r²SCAN+rVV10 run on single-silanol-terminated (101) surface of α-cristobalite SiO2 with a hydroxyl density of 4.9 nm⁻², etch step (*O)2Si(OH)2 + H2O(g) → (*O)Si(OH)3 + *OH (H2O breaking the Si-O back bond, with a neighbouring group of the surface as the proton's relay; once the site has reacted with 1 H2O), lateral cell size: 1.63 nm² (remark: this method missed its lab check on barriers; a higher saddle may lie on the way) finished: activation energy E_a with respect to the adsorbed reactant state = 1.95 eV, ΔE‡ measured from the separated reactants = 1.22 eV, reverse barrier height = 1.37 eV